Calculated properties

With r2SCAN meta-GGA, we obtain for M'-dysprosium orthotantalate a distance between the nearest tantalum and oxygen atoms of 1.87 angstrom and a distance between the nearest dysprosium and oxygen atoms of 2.29 angstrom.
Calculations on niggliite (PtSn) with r2SCAN meta-GGA yield a minimum Pt–Pt interatomic distance of 2.74 angstrom and a distance between the nearest platinum and tin atoms of 2.75 angstrom.
Calculations on Tl2PuO2F4 (space group C2/m) with r²SCAN+U yield a distance between the nearest plutonium and oxygen atoms of 1.76 angstrom, a distance between the nearest plutonium and fluorine atoms of 2.22 angstrom and a distance between the nearest thallium and fluorine atoms of 2.70 angstrom.
Calculations on HfTaMnRu (space group P4mm) with r2SCAN meta-GGA yield a distance between the nearest tantalum and manganese atoms of 2.64 angstrom, a distance between the nearest tantalum and ruthenium atoms of 2.73 angstrom and a distance between the nearest hafnium and manganese atoms of 2.74 angstrom.
Calculations on Na2Ni2TeO6 (space group C2/m) with r²SCAN+U yield a distance between the nearest tellurium and oxygen atoms of 1.94 angstrom, a distance between the nearest nickel and oxygen atoms of 2.07 angstrom and a distance between the nearest sodium and oxygen atoms of 2.37 angstrom.
Calculations on Sr3BiP (space group Pnma) with r²SCAN+rVV10 yield a distance between the nearest strontium and phosphorus atoms of 2.96 angstrom and a distance between the nearest strontium and bismuth atoms of 3.37 angstrom.
Calculations on CaMg6Ga2 (space group P4/mmm) with r2SCAN meta-GGA yield a minimum Ga–Ga interatomic distance of 2.45 angstrom, a distance between the nearest magnesium and gallium atoms of 2.76 angstrom, a minimum Mg–Mg interatomic distance of 3.15 angstrom and a distance between the nearest calcium and gallium atoms of 3.38 angstrom.
Calculations on TlCoMnS3 (space group P2_1/m) with r2SCAN meta-GGA yield a distance between the nearest cobalt and sulfur atoms of 2.25 angstrom, a distance between the nearest manganese and sulfur atoms of 2.37 angstrom and a distance between the nearest thallium and sulfur atoms of 3.20 angstrom.
Calculations on LiScIn4S8 (space group R3m) with r2SCAN meta-GGA yield a distance between the nearest lithium and sulfur atoms of 2.43 angstrom, a distance between the nearest indium and sulfur atoms of 2.50 angstrom and a distance between the nearest scandium and sulfur atoms of 2.53 angstrom.
With r²SCAN+rVV10, we obtain for C25H32N2O7 (space group P1) a distance between the nearest carbon and hydrogen atoms of 1.08 angstrom, a distance between the nearest carbon and oxygen atoms of 1.21 angstrom, a distance between the nearest carbon and nitrogen atoms of 1.28 angstrom, a minimum C–C interatomic distance of 1.39 angstrom and a distance between the nearest oxygen and nitrogen atoms of 1.41 angstrom.
With r2SCAN meta-GGA, we obtain for AuTaS2 (space group P-6m2) a distance between the nearest gold and sulfur atoms of 2.33 angstrom and a distance between the nearest tantalum and sulfur atoms of 2.46 angstrom.
Calculations on Rb3Ba2UTe6 (space group C2/m) with r²SCAN+rVV10 yield a distance between the nearest uranium and tellurium atoms of 3.03 angstrom, a distance between the nearest barium and tellurium atoms of 3.46 angstrom and a distance between the nearest rubidium and tellurium atoms of 3.58 angstrom.
Calculations on Zr7Bi (space group Fm-3m) with r2SCAN meta-GGA yield a distance between the nearest zirconium and bismuth atoms of 3.20 angstrom and a minimum Zr–Zr interatomic distance of 3.20 angstrom.
With r²SCAN+U, we obtain for Mn11Fe(PO4)12 (space group Pm) a distance between the nearest phosphorus and oxygen atoms of 1.51 angstrom, a distance between the nearest manganese and oxygen atoms of 1.86 angstrom and a distance between the nearest iron and oxygen atoms of 1.92 angstrom.
With r2SCAN meta-GGA, we obtain for HgCo2S4 (space group Fd-3m) a distance between the nearest cobalt and sulfur atoms of 2.28 angstrom and a distance between the nearest mercury and sulfur atoms of 2.48 angstrom.
With r2SCAN meta-GGA, we obtain for AcNiPuS4 (space group P-1) a distance between the nearest nickel and sulfur atoms of 2.20 angstrom, a distance between the nearest plutonium and sulfur atoms of 2.79 angstrom and a distance between the nearest actinium and sulfur atoms of 2.90 angstrom.
With r2SCAN meta-GGA, we obtain for TiCo4Ga3 (space group I4/mmm) a distance between the nearest cobalt and gallium atoms of 2.48 angstrom and a distance between the nearest titanium and cobalt atoms of 2.51 angstrom.
With r2SCAN meta-GGA, we obtain for Ag9BS6 (space group P1) a distance between the nearest boron and sulfur atoms of 1.93 angstrom and a distance between the nearest silver and sulfur atoms of 2.46 angstrom.
With r2SCAN meta-GGA, we obtain for PdCuAs (space group I4mm) a distance between the nearest copper and arsenic atoms of 2.47 angstrom and a distance between the nearest palladium and copper atoms of 2.61 angstrom.
Calculations on K3Tl2InI6 (space group C2/m) with r²SCAN+rVV10 yield a distance between the nearest indium and iodine atoms of 3.49 angstrom, a distance between the nearest potassium and iodine atoms of 3.49 angstrom and a distance between the nearest thallium and iodine atoms of 3.50 angstrom.
With r²SCAN+rVV10, we obtain for ScSeAt (space group Pmmn) a distance between the nearest scandium and selenium atoms of 2.68 angstrom and a distance between the nearest scandium and astatine atoms of 2.98 angstrom.
Calculations on SnTc(PO4)2 (space group C2/m) with r2SCAN meta-GGA yield a distance between the nearest phosphorus and oxygen atoms of 1.51 angstrom, a distance between the nearest technetium and oxygen atoms of 1.96 angstrom and a distance between the nearest tin and oxygen atoms of 2.48 angstrom.
With r2SCAN meta-GGA, we obtain for ScRhGa4 (space group Cmcm) a distance between the nearest rhodium and gallium atoms of 2.43 angstrom, a minimum Ga–Ga interatomic distance of 2.64 angstrom and a distance between the nearest scandium and gallium atoms of 2.79 angstrom.
Calculations on Ti2MoZn (space group Fm-3m) with r2SCAN meta-GGA yield a distance between the nearest titanium and molybdenum atoms of 2.72 angstrom and a distance between the nearest titanium and zinc atoms of 2.72 angstrom.